First-principles data

1. Ag3 C6 Co1 P6 (P-31m): r2SCAN meta-GGA lowest optical phonon at the zone centre (negative if imaginary) -49.80 cm⁻¹, mean electronic relative permittivity 6.258, long-wavelength refractive index (mean over directions) 2.502
2. Ca2 Ge1 Se4 Sn1 (P2/m): B3LYP (remark: without LO-TO splitting) highest zone-center phonon 209 cm-1
3. F6 Na1 Rb1 Zn1 (P312): r2SCAN meta-GGA (remark: doubtful: a missing or small moment may come from starting with too little spin, or none) lowest optical phonon at the zone centre (negative if imaginary) 16.16 cm⁻¹
4. Au1 Ca2 Ni2 (Immm), keeping the Ca2RhNi2 lattice: AM05 density of states within about 0.2 eV of the Fermi level 0.564 states/eV per atom
5. indium(III) nitride, under uniaxial strain of -2.4% in the [11-20] direction, other dimensions fixed: PET-MAD-S 1.6 (machine-learned potential) energy relative to the unstrained cell 6.276 meV/atom, uniaxial stress, positive in tension -5.505 GPa
6. Ag1 Al1 Au1 Y1 (Imm2): r2SCAN+SOC density of states within about 0.4 eV of the Fermi level 0.361 states/eV per atom
7. C1 N4 Si2 (Aea2): DFT-LDA mean electronic relative permittivity 3.555, long-wavelength refractive index (mean over directions) 1.885
8. As2 Si1 Ti3 Zr3 (P-62m): PBEsol+DMFT largest lasting moment of a d shell in the paramagnet 0.084 μB, largest instantaneous moment of a d shell 1.633 μB, mass enhancement of the quasiparticles 1.098
9. Au2 Ga1 Mg1 Zn1 (P3m1): BEEF-vdW calculated band gap 0.0 eV
10. Ag1 N1 Pt1 Sr2 (P4/mmm): HSE06 hybrid DFT (remark: without LO-TO splitting) highest zone-center phonon 744 cm-1
11. Au1 Ir2 (Fd-3m): DFT (PBEsol) volume 16 Å³/atom
12. Al3 Ga1 N3 Sb1 (Cm): HSE06 hybrid DFT formation energy -0.5 eV/atom